a single Ru adatom on one layer of pseudomorphic Co on Cu(100) / transition-state theory on PBEsol (remark: not checked against measurements; the adatom is metastable, as it's lower once it enters or rearranges the surface; the added element's arrangement is assumed) / per-path rate constant for hopping in the lowest-barrier direction at 25 °C 0.0015 s⁻¹ / per-path rate constant for hopping in the lowest-barrier direction at 100 °C 1.7 s⁻¹ / per-path rate constant for hopping in the lowest-barrier direction at 250 °C 5400 s⁻¹ / per-path rate constant for hopping in the lowest-barrier direction at 400 °C 470000 s⁻¹
Si2N2O on Si(001), Si dangling bond (backed by three Si, a centre of the Pb family) near the interface, 0.8 Å into the Si from interface 1, total charge 0, reaction: Si-H → H in one of that atom's back bonds / r2SCAN meta-GGA (remark: one path at one site in one model; the products have a lower arrangement; the same calculation in HSE06 missed its lab check) / reverse barrier 0.03 eV / ΔE_rxn 1.64 eV
a-SiO2 with a surface OH coverage of 4.1 per nm², reaction O-H* + Ru(acac)2(CO)2 → O-Ru(acac)(CO)2* + Hacac (Ru(acac)2(CO)2 = bis(acetylacetonato)dicarbonylruthenium) at a full inhibitor layer of bis(dimethylamino)dimethylsilane (bound by SiMe2(NMe2)2 + H* → SiC4H12N* + C2H7N; 2.1 per nm²), less one molecule per cell,, at a gas pressure of 10 Pa, in a 1.45 nm² simulation cell / transition-state theory on ωB97M-V//r2SCAN+rVV10 (remark: not checked against measurements; one patch of a glass that a learned potential made; the reference layer relaxed to a lower form; the slab has a lower form; with estimated vibrations) / Arrhenius activation energy of the reaction from the adsorbed state at 250 °C 1.79 eV / log10(k/s⁻¹) from the adsorbed state at 250 °C -5.6 / log10(k_−1/s⁻¹) for the reverse step at 250 °C 7.1 / Arrhenius activation energy for desorption of the gaseous product at 250 °C 0.82 eV / 250 °C desorption rate constant of the gaseous product, as log10(k/s⁻¹) 11.0 / log10 of the reaction probability per surface collision at 250 °C -12.7
cyclo[C(CH2CH3)(Si)CHCHCHCH]/δ-Ni2Si(100), Ni-terminated (axes b < a < c) / rev-vdW-DF2 / nearest-neighbour Si_ads–Ni_surf distance 2.31 Å / nearest-neighbor distance from adsorbate Si to surface Si 2.56 Å / nearest-neighbour C_ads–Ni_surf distance 2.10 Å / r_max(C–C), adsorbate-internal bonds 1.55 Å / intramolecular C–Si bond length of the adsorbed species 1.98 Å
one Ti atom on a free-standing pristine WS2 monolayer with the trigonal prismatic 1H structure, adsorbed state, 81-atom supercell of the sheet / HSE06+rVV10 on r2SCAN+rVV10 geometries / highest occupied level relative to vacuum on the atom side -3.93 eV / energy of the lowest unoccupied state referenced to the atom-side vacuum level -3.40 eV
hydroxylated α-Al2O3(0001), with 15.3 bridging OH per nm², ordered monolayer of the aminosilane C22H49NSi (O-H* + R-SiMe2(NMe2) → O-SiMe2R* + HNMe2, R = octadecyl), 2.04 molecules per nm², 2 per cell / optB88-vdW on rev-vdW-DF2 geometries (remark: this kind of calculation missed its lab check; such changes were mostly too negative) / work function shift relative to the uncoated surface, from the vacuum potential step in the absence of band bending 0.35 eV
W(CO)6 adsorbed on TiN(111) with a full monolayer of O at the next N lattice sites and 1/3 ML H bonded to the O, molecularly adsorbed at 1.08 per nm² / rev-vdW-DF2 (remark: not checked against measurements; an idealized termination) / E_ads (negative for stable adsorption) -0.46 eV
bond scission of adsorbed SiOH that gives OH* and Si* on ruthenium (10-15) / optB88-vdW//rev-vdW-DF2 (remark: the same calculation in rev-vdW-DF2 missed its lab check) / reaction barrier measured from the adsorbed reactant 0.96 eV
t-ZrO2 (space group P42/nmc) with 6.25% Si on cation sites and 3.12% uncompensated V_O per O site, zero external stress, random alloy modelled by one Zr30Si2O62 SQS / HSE06 hybrid DFT (remark: not checked against measurements) / calculated bandgap energy (counting any defect levels) 2.00 eV
gas-phase dissociation MoO2(OiPr) → MoO2 + OiPr / ωB97M-V//ωB97X-D3(BJ) (remark: not checked against measurements) / bond dissociation energy at 0 K 4.51 eV
polar Pca2₁ phase of Hf0.5Zr0.5O2 with 18.8 cat.% Ce, fully relaxed, one Hf13Zr13Ce6O64 special quasirandom structure (SQS), single-domain, x_1 along the long axis and x_3 along P, with P referenced to fluorite / DFT (PBEsol) (remark: not checked against measurements) / elastic stiffness C44 75 GPa / elastic stiffness C55 70 GPa / elastic stiffness C66 101 GPa
dissociation of adsorbed Mo(NH)Br3 into adsorbed Mo(NH)Br2 and Br on Mo/N-terminated β-Mo2N(001) / r2SCAN+rVV10//rev-vdW-DF2 (remark: this method puts whole depositions too far uphill; the program warned about an electronic state) / energy of reaction with all species adsorbed separately -0.14 eV